Computed values

Compound & Symmetry & System & Method & Remark & Result \\
\hline
gaseous TiF3(NH3) & - & name: amminetrifluorotitanium & r2SCAN-D4//ωB97X-D3(BJ) & not checked against measurements & vertical ionization energy 7.32 eV; adiabatic ionization energy 6.73 eV; vertical electron affinity 0.20 eV \\
FE Hf$_{0.5}$Zr$_{0.5}$O$_2$(111) (Pca2_1) between (111)-oriented chromium plates with no voltage across them & - & film: 6 cation layers, ordered alloy, single domain, electrodes: BCC Cr strained to film, interfaces: abrupt, polarization reference: cubic fluorite & r2SCAN+rVV10 & not checked against measurements & mean out-of-plane polar cation-anion offset in the bulk 0.17 Å \\
Si(100)-(2×1), with one H on each dimer atom & - & C atom (in C9H24HfN3; bonded to 2 H, N and C; one of 3 alike) of the adsorbed product of the step Si-H* + Hf(NEtMe)4 → Si-Hf(NEtMe)3* + HNEtMe, coverage 0.85 per nm² & r2SCAN+rVV10 & the product may have lower forms & shortest bond length C-H 1.09 Å; longest bond length C-H 1.10 Å; bond length C-N 1.45 Å; bond length C-C 1.53 Å; height above the adsorbate-free surface's top heavy atom 4.8 Å \\
SiO$_2$(101) surface (α-cristobalite) bearing 4.9 OH/nm² as single silanols & - & reaction O-SiMe3* + NH3 → O-H* + SiMe3(NH2) (inhibitor's displacement; following O-H* + SiMe3(NMe2) → O-SiMe3* + HNMe2; the grafted Si is bonded to one O of the surface), cell cross-section 1.63 nm² parallel to the surface & ωB97M-V//r2SCAN+rVV10 with a CCSD(T) cluster correction & not checked against measurements & adsorption energy before reaction (negative if bound) -0.65 eV; reaction energy (from the separated reactants to the separated products) 1.10 eV; reaction energy (from the separated reactants to the adsorbed products, before desorption) 0.29 eV; desorption energy of the gaseous product 0.81 eV \\
fluorinated m-HfO$_2$($\bar{1}$11) with 18.3 F/nm² & - & ligand transfer F* + Hhfac → hfac* + HF, which hands hfac to a top Hf atom (originally bonded to 5 F and 3 O), simulation cell with a 1.31 nm² cross-section parallel to the surface & ωB97M-V//r2SCAN+rVV10 & r2SCAN+rVV10 missed its lab check on barriers; the barrier may be largely the molecule's release from another site; the starting site has a lower form; the surface is metastable, as it has a lower form & activation barrier (from the adsorbed state) 1.18 eV; transition-state energy (relative to the separated reactants) 0.29 eV; reverse barrier (from an intermediate) 0.98 eV \\
Au (gold) & #225 & tensile axis ∥ [100], all other σ$_{ij}$ = 0 & r2SCAN & - & transverse strain (perpendicular to the load and to [010], at 1% tensile strain) -0.5 %; transverse strain (perpendicular to the load and to [010], at 2.5% tensile strain) -1.1 %; transverse strain (perpendicular to the load and to [010], at 5% tensile strain) -2.1 %; transverse strain (perpendicular to the load and to [010], at 7.5% tensile strain) -3.0 % \\
aqueous conversion of [FeCl5(H2O)]²⁻ (octahedral, sextet) to [FeCl5]²⁻ (trigonal bipyramidal, sextet) & - & balanced with H2O(l) & r2SCAN-D4/SMD//B3LYP-D4 with no outer waters & not checked against measurements & standard Gibbs energy change at 25 °C -15.6 kJ/mol \\
amorphous oxide of In and Zn in the atomic ratio 2:1 & - & O atom (neighbours In at 2.09 Å (which has 4 O), In at 2.15 Å (6 O), In at 2.16 Å (3 O); 2.3 Å from the defect) at an O vacancy (charge 0; the missing O was bonded to 2 In and 2 Zn; nearest metals In at 1.7 Å, Zn at 2.2 Å, In at 2.4 Å, Zn at 2.6 Å and Zn at 3.3 Å) & r2SCAN ΔSCF & not checked against measurements; a learned potential made the glass & core-level O 1s binding-energy shift (relative to its element's mean in the defect-free film) -0.11 eV \\
splitting of chemisorbed CH$_2$NH$_2$ into adsorbed CH$_2$NH and a hydrogen adatom on Al-terminated θ-CuAl$_2$(001) & - & - & RPBE//rev-vdW-DF2 & - & activation barrier from the adsorbed reactant 1.05 eV \\
cubic yttrium oxide & #206 & H$_{i}$ defect, charge 0, spin 1/2, about C3 symmetry, nucleus: Y with 6 O at 2.25 to 2.33 Å, 4.43 Å from the atom with the most spin, mean of 3 alike & HSE06 & this charge is never the stable one; the isotropic part lacks core polarization & isotropic ⁸⁹Y hyperfine coupling a -1.82 MHz; axial ⁸⁹Y hyperfine coupling b (A∥ = a + 2b) -0.24 MHz \\
WO$_2$I_ads → WOI_ads + O_ads on silicon-terminated tetragonal WSi$_2$(112) & - & - & harmonic transition-state theory on RPBE//rev-vdW-DF2 & the surface itself rearranges; the saddle has no imaginary mode on a rigid slab & log10 of the backward rate constant in s⁻¹ (300 °C, per site at unit coverages) 2.7 \\
wurtzite AlN with Sr on 4.17% of the cation sites and Ti on 4.17% of the cation sites & - & stress-free, one quasi-random Al44Sr2Ti2N48 cell, single domain & HSE06 & the same calculation in r2SCAN+rVV10 missed its lab check & piezoelectric constant d33 6.7 pm/V; piezoelectric constant d31 -2.6 pm/V; piezoelectric constant d15 -3.1 pm/V; piezoelectric constant d33,f of a clamped film (along c) 4.93 pm/V \\
gas-phase reaction AlH2(CH3) → AlH2 + CH3 & - & - & a collision-limit estimate on r2SCAN-D4//PBE0-D3(BJ) with Lindemann falloff & not checked against measurements & log10 of an upper bound on the rate constant in s⁻¹ (300 °C, in 100 Pa of N2) -12.7 \\
clean AlAs(110) & - & reaction Ga (adatom) + Al (top layer) → Ga (top layer) + Al (adatom) (an adatom's exchange into the top layer), 1.36 nm² cell & transition-state theory on HSE06-D3(BJ)//r2SCAN+rVV10 & not checked against measurements & log10 of the rate constant of crossing the barrier in s⁻¹ (400 °C) 1.5; log10 of the rate constant of crossing the barrier in s⁻¹ (550 °C) 3.6; log10 of the rate constant of crossing the barrier in s⁻¹ (700 °C) 5.0 \\
H_i in amorphous InGaZnO$_4$ generated with a cooling rate of 270 K/ps & - & charge state -1, present as –OH, cation shell of O: Zn (1.94 Å), Ga (2.13 Å), In (2.39 Å), second O neighbor of H at 1.71 Å & r2SCAN & a learned potential made the glass; this method's wavenumbers just missed their lab check & harmonic O-H stretch wavenumber 3197 cm-1; O-H bond length 0.991 Å; Bader charge of H 0.60 e \\
zinc-blende boron arsenide & - & N interstitial migration, path: the lowest for long-range travel, charge -1 & PBEsol & a rival form or path lies close; not checked against measurements & migration volume (positive if pressure raises the barrier) 0.9 Å³; slope of the migration barrier with tensile biaxial strain in the (001) plane (minimum over orientations) -30 meV/%; slope of the migration barrier with tensile biaxial strain in the (001) plane (maximum over orientations) -3 meV/%; slope of the migration barrier with tensile strain under uniaxial stress along [110] (minimum over orientations) -119 meV/%; slope of the migration barrier with tensile strain under uniaxial stress along [110] (maximum over orientations) 89 meV/% \\